## gaseous MoH(CO), name: carbonylhydridomolybdenum
binary-encounter-Bethe (BEB) theory on Hartree-Fock orbitals with an ωB97M-V threshold results
remark: not checked against measurements; Hartree-Fock's electronic state may differ from DFT's
total ionization cross section at an incident electron energy of 50 eV: 8.26 Å²
total ionization cross section at an incident electron energy of 70 eV: 8.59 Å²
total ionization cross section at an incident electron energy of 100 eV: 8.34 Å²
total ionization cross section at an incident electron energy of 200 eV: 6.69 Å²
total ionization cross section at an incident electron energy of 500 eV: 3.99 Å²
total ionization cross section at an incident electron energy of 1000 eV: 2.44 Å²

## gaseous Mo(NtBu)Br, name: bromo(tert-butylimido)molybdenum
binary-encounter-Bethe (BEB) theory on Hartree-Fock orbitals with an ωB97M-V threshold results
remark: not checked against measurements; Hartree-Fock's electronic state may differ from DFT's
total ionization cross section at an incident electron energy of 50 eV: 19.6 Å²
total ionization cross section at an incident electron energy of 70 eV: 20.6 Å²
total ionization cross section at an incident electron energy of 100 eV: 20.0 Å²
total ionization cross section at an incident electron energy of 200 eV: 15.8 Å²
total ionization cross section at an incident electron energy of 500 eV: 9.21 Å²
total ionization cross section at an incident electron energy of 1000 eV: 5.58 Å²

## gaseous Mo(CO)3(CNMe), name: tricarbonyl(methyl isocyanide)molybdenum
binary-encounter-Bethe (BEB) theory on Hartree-Fock orbitals with an ωB97M-V threshold results
remark: not checked against measurements; Hartree-Fock's electronic state may differ from DFT's
total ionization cross section at an incident electron energy of 50 eV: 18.5 Å²
total ionization cross section at an incident electron energy of 70 eV: 20.0 Å²
total ionization cross section at an incident electron energy of 100 eV: 19.9 Å²
total ionization cross section at an incident electron energy of 200 eV: 16.4 Å²
total ionization cross section at an incident electron energy of 500 eV: 9.97 Å²
total ionization cross section at an incident electron energy of 1000 eV: 6.13 Å²

## gaseous Al(NEtMe2), name: (ethyldimethylamine)aluminium
binary-encounter-Bethe (BEB) theory on Hartree-Fock orbitals with an ωB97M-V threshold results
remark: not checked against measurements
total ionization cross section at an incident electron energy of 50 eV: 18.0 Å²
total ionization cross section at an incident electron energy of 70 eV: 18.1 Å²
total ionization cross section at an incident electron energy of 100 eV: 16.9 Å²
total ionization cross section at an incident electron energy of 200 eV: 12.8 Å²
total ionization cross section at an incident electron energy of 500 eV: 7.27 Å²
total ionization cross section at an incident electron energy of 1000 eV: 4.36 Å²

## gaseous Fe(OH)(Me-amd), name: (N,N'-dimethylacetamidinato)(hydroxo)iron
binary-encounter-Bethe (BEB) theory on Hartree-Fock orbitals with an ωB97M-V threshold results
remark: not checked against measurements; Hartree-Fock's electronic state may differ from DFT's
total ionization cross section at an incident electron energy of 50 eV: 16.7 Å²
total ionization cross section at an incident electron energy of 70 eV: 18.3 Å²
total ionization cross section at an incident electron energy of 100 eV: 18.3 Å²
total ionization cross section at an incident electron energy of 200 eV: 15.3 Å²
total ionization cross section at an incident electron energy of 500 eV: 9.46 Å²
total ionization cross section at an incident electron energy of 1000 eV: 5.86 Å²

## gaseous TiCpF2, name: (cyclopentadienyl)difluorotitanium
binary-encounter-Bethe (BEB) theory on Hartree-Fock orbitals with an ωB97M-V threshold results
remark: not checked against measurements; Hartree-Fock's electronic state may differ from DFT's
total ionization cross section at an incident electron energy of 50 eV: 13.5 Å²
total ionization cross section at an incident electron energy of 70 eV: 14.8 Å²
total ionization cross section at an incident electron energy of 100 eV: 14.9 Å²
total ionization cross section at an incident electron energy of 200 eV: 12.5 Å²
total ionization cross section at an incident electron energy of 500 eV: 7.69 Å²
total ionization cross section at an incident electron energy of 1000 eV: 4.76 Å²

## gaseous Hf(NH2)2(NMe2), name: diamido(dimethylamido)hafnium
binary-encounter-Bethe (BEB) theory on Hartree-Fock orbitals with an ωB97M-V threshold results
remark: not checked against measurements; Hartree-Fock's electronic state may differ from DFT's
total ionization cross section at an incident electron energy of 50 eV: 17.1 Å²
total ionization cross section at an incident electron energy of 70 eV: 18.0 Å²
total ionization cross section at an incident electron energy of 100 eV: 17.4 Å²
total ionization cross section at an incident electron energy of 200 eV: 13.8 Å²
total ionization cross section at an incident electron energy of 500 eV: 8.11 Å²
total ionization cross section at an incident electron energy of 1000 eV: 4.92 Å²

## gaseous Ni(C2Me2)(CO)2, name: (2-butyne)dicarbonylnickel
binary-encounter-Bethe (BEB) theory on Hartree-Fock orbitals with an ωB97M-V threshold results
remark: not checked against measurements; its ionization threshold is unsure; Hartree-Fock's electronic state may differ from DFT's
total ionization cross section at an incident electron energy of 50 eV: 15.2 Å²
total ionization cross section at an incident electron energy of 70 eV: 16.9 Å²
total ionization cross section at an incident electron energy of 100 eV: 17.3 Å²
total ionization cross section at an incident electron energy of 200 eV: 14.9 Å²
total ionization cross section at an incident electron energy of 500 eV: 9.44 Å²
total ionization cross section at an incident electron energy of 1000 eV: 5.94 Å²

## gaseous AlMe(SiH3), name: methyl(silyl)aluminium
binary-encounter-Bethe (BEB) theory on Hartree-Fock orbitals with an ωB97M-V threshold results
remark: not checked against measurements
total ionization cross section at an incident electron energy of 50 eV: 11.4 Å²
total ionization cross section at an incident electron energy of 70 eV: 11.3 Å²
total ionization cross section at an incident electron energy of 100 eV: 10.4 Å²
total ionization cross section at an incident electron energy of 200 eV: 7.60 Å²
total ionization cross section at an incident electron energy of 500 eV: 4.19 Å²
total ionization cross section at an incident electron energy of 1000 eV: 2.47 Å²

## gaseous B(AsH3), name: (arsine)boron
binary-encounter-Bethe (BEB) theory on Hartree-Fock orbitals with an ωB97M-V threshold results
remark: not checked against measurements
total ionization cross section at an incident electron energy of 50 eV: 8.07 Å²
total ionization cross section at an incident electron energy of 70 eV: 7.94 Å²
total ionization cross section at an incident electron energy of 100 eV: 7.26 Å²
total ionization cross section at an incident electron energy of 200 eV: 5.27 Å²
total ionization cross section at an incident electron energy of 500 eV: 2.89 Å²
total ionization cross section at an incident electron energy of 1000 eV: 1.70 Å²

## gaseous TaEtCl2, name: dichloro(ethyl)tantalum
binary-encounter-Bethe (BEB) theory on Hartree-Fock orbitals with an ωB97M-V threshold results
remark: not checked against measurements; Hartree-Fock's electronic state may differ from DFT's; a ground state's spin is unsure
total ionization cross section at an incident electron energy of 50 eV: 15.7 Å²
total ionization cross section at an incident electron energy of 70 eV: 16.4 Å²
total ionization cross section at an incident electron energy of 100 eV: 15.8 Å²
total ionization cross section at an incident electron energy of 200 eV: 12.3 Å²
total ionization cross section at an incident electron energy of 500 eV: 7.14 Å²
total ionization cross section at an incident electron energy of 1000 eV: 4.31 Å²

## gaseous GeH2(NCMe), name: (acetonitrile)dihydridogermanium
binary-encounter-Bethe (BEB) theory on Hartree-Fock orbitals with an ωB97M-V threshold results
remark: not checked against measurements
total ionization cross section at an incident electron energy of 50 eV: 10.8 Å²
total ionization cross section at an incident electron energy of 70 eV: 11.0 Å²
total ionization cross section at an incident electron energy of 100 eV: 10.3 Å²
total ionization cross section at an incident electron energy of 200 eV: 7.86 Å²
total ionization cross section at an incident electron energy of 500 eV: 4.48 Å²
total ionization cross section at an incident electron energy of 1000 eV: 2.69 Å²